{"formula": "amorphous gallium zinc oxide with an atomic Ga:Zn ratio of 5:1", "case": "Zn atom (bonded to 4 O at 1.94 to 2.02 Å), defect-free, quenched sample 3", "xc": "LAK on r²SCAN geometries", "remark": "such values missed their lab check; a learned potential made the glass", "quadrupole coupling C_Q of ⁶⁷Zn [MHz]": 32.4}
{"formula": "α-cristobalite SiO2(101) with 4.9 single silanols per nm²", "case": "B atom (in BBr2; bonded to 2 Br, and to O of the surface) of the adsorbed product of the step O-H* + BBr3 → O-BBr2* + HBr, coverage 0.61 per nm²", "xc": "PBEsol ΔSCF on r²SCAN+rVV10 geometries", "remark": "not checked against measurements; the product may have lower forms", "core-level B 1s binding-energy shift (relative to B bonded to 3 Br in gaseous BBr3) [eV]": -0.53}
{"formula": "the reaction Hf(HN(CH3)2)(N(CH3)2)Cp(NH)* → Hf(N(CH3)2)Cp(NH)* + HN(CH3)2* on Hf/N-terminated HfN(100)", "xc": "rev-vdW-DF2", "remark": "this method missed its lab check", "activation barrier from the adsorbed reactant [eV]": 0.07}
{"formula": "otherwise clean (101̄0)-oriented GaN surface", "case": "reaction H* + H* → H2(g) (recombinative desorption) at two top atoms that face each other across a trough (Ga-H and N-H), 1.32 nm² cell", "xc": "ωB97M-V//r²SCAN+rVV10", "remark": "r2SCAN+rVV10 missed its lab check on barriers", "activation barrier [eV]": 1.61, "reverse barrier (from the adsorbed products) [eV]": 0.27, "overall barrier (largest rise from any state to a later one, desorption included) [eV]": 1.61}